Calculated properties

* bare Mo(110) slab, reaction InCp → In* + C5H5* (InCp = (cyclopentadienyl)indium), A = 1.12 nm², P = 10 Pa: transition-state theory on optB88-vdW//r2SCAN+rVV10 (remark: r2SCAN+rVV10 missed its lab check on sticking probabilities; a higher saddle may lie on the way; the adsorbed molecule has a nearly broken bond) Arrhenius activation energy Ea with the adsorbed state as initial state, T = 250 °C 0.03 eV, lg(k/s⁻¹) for the reaction starting from the adsorbed state, 250 °C 12.5
* tetragonal NaAlGe (#129), crystal structure from r2SCAN: LAK + Boltzmann transport with a constant relaxation time (remark: the same calculation in r2SCAN missed its lab check on Hall coefficients for a constant mean free path; so anisotropic that a polycrystal's value can lie far from the mean) ordinary low-field Hall coefficient RH for B ∥ a at 295 K (negative for electrons) 120 ×10⁻¹⁰ m³/C, initial slope dρ_H/dB of the ordinary Hall resistivity at 295 K for B ∥ c (negative if electron-like) -42.9 ×10⁻¹⁰ m³/C, orientationally averaged weak-field ordinary Hall coefficient at 295 K 65.8 ×10⁻¹⁰ m³/C
* clean (0001) surface of hexagonal La2O3, Cl atom (in Cl3Hf; bonded to Hf, and to 2 La of the surface) of the adsorbed product of the step HfCl4 → HfCl3* + Cl*, surface concentration Γ = 0.83 nm⁻²: PBEsol ΔSCF on r2SCAN+rVV10 geometries (remark: its lab check passed, but had no case like this; the product may have lower forms; a little less sure, as it converged slowly) Cl 2p3/2 core ionization energy (relative to the vacuum level of the surface with no adsorbate, calibrated using one experimental peak) 203.21 eV
* cubic iridium (Ir) (#225), I in an interstitial position, minimum-energy position, CN = 6 (I–Ir), via dissociation of HI into dissolved I and free H2: RPBE on rescaled r2SCAN geometries (remark: not checked against measurements; the small cell strains the interstitial, raising its energy) solution energy without ZPE correction 12.24 eV, energy of dissolution (r2SCAN ZPVE included) 12.28 eV
* aqueous cleavage of the Si-Si bond of SiH(OH)-SiH2 in the ring SiH(OH)(SiH2)3 (a cluster model of amorphous silicon) by HF, 3 additional explicit water molecules, 1 M etchant, associative mechanism: ωB97M-V/C-PCM//B3LYP-D4 (remark: this method missed its lab check; the change with temperature is unreliable) lg(k/s⁻¹) per bond from Eyring theory at 80 °C and c(etchant) = 1 mol/L 2.4
* amorphous HfO2 surface with an OH density of 6.7 nm⁻², reaction O-H* + Hf(OtBu)4 → O-Hf(OtBu)3* + tBuOH (Hf(OtBu)4 = tetrakis(tert-butoxo)hafnium) at a full inhibitor layer of butylphosphonic acid (bound by BuPO3H2 + OH* → PC4H10O3* + H2O; 3.3 per nm²), less one molecule per cell,, A = 1.19 nm², P = 10 Pa: transition-state theory on optB88-vdW//r2SCAN+rVV10 (remark: not checked against measurements; a surface atom is drawn up, over an unknown barrier; one patch of a glass that a learned potential made; the separated products may be too high; with estimated vibrations) Arrhenius activation energy of the gaseous product's desorption step, 250 °C 1.03 eV, log10 of the desorption rate constant of the gaseous product in s⁻¹ at 250 °C 9.2
* H interstitial in 3:1:1 (In:Ga:Zn) amorphous In-Ga-Zn oxide, sample #6, 168 atoms: hybrid DFT (HSE06) (remark: a learned potential made the glass; not checked against measurements; the RPA puts such levels lower in energy) (+1/-1) transition level below the conduction band minimum (most stable site for each charge state, hydride only for charge -1) -1.19 eV, Ec − E(+1/-1), lowest-energy site for each charge state -0.65 eV
* amorphous InGaZnO4, O atom (bonded to 3 In and 1 Zn at 2.06 to 2.41 Å), sample 1, generated by quenching, no defect introduced: HSE06 on r2SCAN geometries (remark: such values missed their lab check; a learned potential made the glass; the sign means little, as η is near 1) ¹⁷O NMR quadrupolar coupling parameter C_Q -2.29 MHz
* H-terminated Ge(100)-(2×1) with one H per dimer atom, reaction Ge-H* + AlMe3 → Ge-AlMe2* + CH4 (ligand exchange on a hydrogen-ended surface), 1.28 nm² supercell: r2SCAN+rVV10 zero-point energy correction to the activation energy from the adsorbed state -0.01 eV, ZPE correction to the transition state energy, referenced to the separated reactants 0.03 eV, ΔZPE_ads before reaction 0.05 eV, zero-point vibrational contribution to the energy of reaction, from isolated reactants to isolated products 0.11 eV
* antiparallel bilayer of boron phosphide on WS2 sliding from AbA Ba to AbA Cb stacking, bottom-up stacking notation, uppercase anions, strained into a commensurate 1×1 cell: rev-vdW-DF2 (remark: not checked against measurements) a 3.190 Å, shift in the vacuum electrostatic potential step, Δ(V_above − V_below) 135.0 mV, half the magnitude of the change in 2D out-of-plane polarization on switching 0.598 pC/m
* diamond cubic silicon (#227), In on a lattice site complexed with B on a lattice site, charge -1, spin 1/2, about C3v symmetry, nucleus: Si with 4 Si at 2.35 to 2.36 Å, 6.25 Å from the atom with the most spin, mean of 3 alike: hybrid DFT (HSE06) (remark: the isotropic part lacks core polarization) ²⁹Si isotropic hyperfine coupling constant -5.52 MHz, ²⁹Si anisotropic HFCC A_aniso (A∥ = A_iso + 2A_aniso) -2.85 MHz
* amorphous In-Ga oxide (In:Ga = 1:1), H atom (of a hydroxyl; nearest O at 0.982 and 1.79 Å; its O has In at 2.13 Å (which has 6 O), In at 2.13 Å (5 O)) at interstitial H (charge +1; as a hydroxyl; nearest metals Ga at 2.4 Å, In at 2.7 Å, In at 2.8 Å, Ga at 3.1 Å and Ga at 3.3 Å): LAK on r2SCAN geometries (remark: such values missed their lab check, which had only other elements; a learned potential made the glass) C_Q (e²qQ/h) of ²H 0.237 MHz, asymmetry parameter of the nuclear quadrupole interaction 0.07
* amorphous SiO2 surface with an OH density of 4.1 nm⁻², reaction CHO2* + H2 → HCOOH + H* at a full inhibitor layer of HCOOH (bound by HCOOH + OH* → CHO2* + H2O; 4.1 per nm²), A = 1.45 nm², P = 10 Pa: transition-state theory on r2SCAN+rVV10 (remark: this method missed its lab check on layers' densities and losses; one patch of a glass that a learned potential made; the slab has a lower form) Arrhenius activation energy Ea with the adsorbed state as initial state, T = 250 °C 1.08 eV, log10 A (s⁻¹), reaction from the adsorbed state, 250 °C 9.4, lg(k/s⁻¹) for the reaction starting from the adsorbed state, 250 °C -0.9, log10 of the back-reaction rate constant in s⁻¹ at 250 °C 7.0, Arrhenius activation energy of the gaseous product's desorption step, 250 °C 0.39 eV, log10 of the pre-exponential factor for product desorption in s⁻¹ at 250 °C 15.7
* orthorhombic titanium disilicide (TiSi2) (#70), Li diffusion by exchange with a vacancy, occupying the Si lattice site, associated with a missing Si atom, lattice constants in the order c > b > a: PBEsol on r2SCAN geometries (remark: not checked against measurements; activation energies built on it missed their lab check) barrier to long-range 3D migration 1.11 eV, highest saddle-point energy for solute jumps, relative to the most stable solute–vacancy pair 0.11 eV
* the gas-phase protolysis ZrF4 + HI → ZrF3I + HF: ωB97X-D3(BJ) molar activation entropy from infinitely separated reactants along the singlet reaction path at 1 bar and 298 K -129.3 J/(mol K), change in zero-point energy on going from the free reactants to the singlet transition state -0.1 kJ mol⁻¹
* Si0.25Ge0.75(001)-(2×1) at the Si in-plane lattice parameter (ε = −3.0%), otherwise clean, reaction H* + H* → H2(g) (recombinative desorption) at the two atoms of one dimer (Si-H and Si-H), 2.36 nm² supercell: RPBE//r2SCAN+rVV10 (remark: not checked against measurements; one random arrangement of the alloy) net reaction energy to the desorbed, separated products 1.51 eV, reaction energy to the adsorbed products, before desorption 1.52 eV, desorption energy of the gaseous product -0.01 eV
* amorphous 5:1:3 indium-gallium-zinc oxide, O atom (bonded to 2 In, 1 Ga and 1 Zn at 1.84 to 2.28 Å), sample 1, generated by quenching, no defect introduced: LAK on r2SCAN geometries (remark: such values missed their lab check; a learned potential made the glass) ¹⁷O NMR quadrupolar coupling parameter C_Q 1.71 MHz
* gas-phase reaction SiH2Br2 → SiHBr2 + H: a collision-limit estimate on ωB97M-V//PBE0-D3(BJ) with Lindemann falloff (remark: not checked against measurements) log10 of the upper-bound first-order rate constant (s⁻¹) at 300 °C under 100 Pa of N2 -19.4
* gas-phase dissociative electron attachment e⁻ + PO(OMe)2 → P(OMe)2⁻ + O: B2GP-PLYP-D3(BJ)//ωB97X-D3(BJ) (remark: not checked against measurements) Eth (thermochemical, 0 K) 4.86 eV
* the gas-phase dissociative ionization e⁻ + SnOBr → SnBr⁺ + O + 2 e⁻: r2SCAN-D4//ωB97X-D3(BJ) (remark: not checked against measurements) Eth (thermochemical, 0 K) 10.72 eV
* HCOOH adsorbed on Co(0001): rev-vdW-DF2 (remark: this method missed its lab check) chemisorption or physisorption energy (negative if bound) -0.65 eV, formation energy relative to H2O(g), CH4(g) and H2(g) 1.32 eV
* gas-phase dissociative ionization e⁻ + InMe2(NMe2) → InMe2 + NMe2⁺ + 2 e⁻: ωB97M-V//ωB97X-D3(BJ) (remark: not checked against measurements; a ground state's spin is unsure; the ion is taken intact, though it has a lower isomer) Eth (thermochemical, 0 K) 11.51 eV
* α-aluminum oxide (#167), substitutional Sc on the Al site, charge q = 0, n_def = 1×10²⁰ cm⁻³: r2SCAN + T-matrix and Boltzmann transport (remark: this method missed its lab check) average phonon-defect scattering rate at 2 THz due to the mass difference only 0.033 ns⁻¹, average phonon-defect scattering rate at 3 THz due to the mass difference only 0.20 ns⁻¹, average phonon-defect scattering rate at 4 THz due to the mass difference only 0.79 ns⁻¹, average phonon-defect scattering rate at 6 THz due to the mass difference only 9.7 ns⁻¹, average phonon-defect scattering rate at 8 THz due to the mass difference only 39 ns⁻¹, average phonon-defect scattering rate at 12 THz due to the mass difference only 24 ns⁻¹
* a-AlN, one Ar atom, at the diffusion-path bottleneck for a single cell, surrounding ring of 5 Al and 5 N, nearest atom of the undisturbed glass 1.34 Å from the centre, closest gas–glass pair Ar–Al at 2.21 Å: r2SCAN+rVV10 (remark: not checked against measurements; a learned potential made the glass; bonds of the glass change; a lower path may be missing) Ea for permeation (highest transition state on the easiest route through the glass vs. the free gas) 7.37 eV, diffusion activation energy ED (maximum along the most favourable pathway through the glass, measured from the most stable site) 5.17 eV, zero-point contribution to the permeation barrier 0.04 eV